Ir2SnO6 in Pmn21, No. 31 by r2SCAN+rVV10 (remark: the magnetic order is undecided) => magnetic moment per atom 0.0 μB per atom
Ga2RuO7 in C2/m, No. 12 by r2SCAN+rVV10 => magnetic moment per atom 0.0 μB per atom
Rh2SbTe6 in P21, No. 4 by r2SCAN+rVV10 => magnetic moment per atom 0.0 μB per atom
lead(II) titanate in P2/c, No. 13 by r2SCAN => magnetic moment per atom 0.0 μB per atom
SnZnO in P1, No. 1 by r2SCAN+rVV10 => magnetic moment per atom 0.0 μB per atom
ThTe2I2 in C2/m by r2SCAN+rVV10 => magnetic moment per atom 0.0 μB per atom
Sn3S5 in Cc, No. 9 by r2SCAN+rVV10 => magnetic moment per atom 0.0 μB per atom
ZrTaVO7 in P2/c by r2SCAN+rVV10 => magnetic moment per atom 0.0 μB per atom
Si9CO20 in I-4, No. 82 by PBE0 => magnetic moment per atom 0.0 μB per atom
NiSi3 in Cmcm, No. 63 by r2SCAN => magnetic moment per atom 0.0 μB per atom
NiZrAsH in P-6m2, No. 187 by r2SCAN => magnetic moment per atom 0.0 μB per atom
Li2Ti2Te3 in P63/mmc by r2SCAN (remark: the magnetic order is undecided) => magnetic moment per atom 0.0 μB per atom
RuW2C in P-6m2, No. 187 by r2SCAN => magnetic moment per atom 0.0 μB per atom
CrGe2 in I4/mcm by r2SCAN => magnetic moment per atom 0.0 μB per atom
HfSi2N4 in C2/c by r2SCAN => magnetic moment per atom 0.0 μB per atom
Ga2GeO5 in Pnma, No. 62 by r2SCAN => magnetic moment per atom 0.0 μB per atom
Pd2Mn4Nb7 in C2/m, No. 12 by r2SCAN => magnetic moment per atom 0.0 μB per atom
ZrKRb2SeClF4 in Imm2, No. 44 by r2SCAN => magnetic moment per atom 0.0 μB per atom
WNi2O5 in P21/c, No. 14 by r2SCAN+U => magnetic moment per atom 0.0 μB per atom
MnCoSe3 in Pmn21, No. 31 by r2SCAN+rVV10 (remark: the magnetic order is undecided) => magnetic moment per atom 0.0 μB per atom
InCuAsO5 in Pbam, No. 55 by r2SCAN+rVV10 => magnetic moment per atom 0.0 μB per atom
phosphorus(V) sulfide in Cc, No. 9 by r2SCAN+rVV10 => magnetic moment per atom 0.0 μB per atom
PtTe in P42/mmc, No. 131 by r2SCAN => magnetic moment per atom 0.0 μB per atom
VKTe2 in Cmcm, No. 63 by r2SCAN (remark: the magnetic order is undecided) => magnetic moment per atom 0.5 μB per atom